{"formula": "BaAg2GaGe", "sg": "P4/nmm", "xc": "DFT-r2SCAN", "unscreened plasma energy of free electrons [eV]": 4.54, "least unscreened plasma energy over polarisations [eV]": 3.72, "lowest plasmon [eV]": 11.18, "plasmonic quality −ε1/ε2 at 633 nm": 0.71, "sunlight absorbed by an opaque piece [%]": 36, "daylight through a 10 nm film [%]": 43}
{"formula": "orthorhombic W2Ru5Ir", "sg": "Amm2", "xc": "DFT-r2SCAN", "unscreened plasma energy of free electrons [eV]": 4.97, "least unscreened plasma energy over polarisations [eV]": 4.47, "lowest plasmon [eV]": 11.16, "sunlight absorbed by an opaque piece [%]": 35, "daylight through a 10 nm film [%]": 10, "width of hyperbolic range [eV]": 0.00}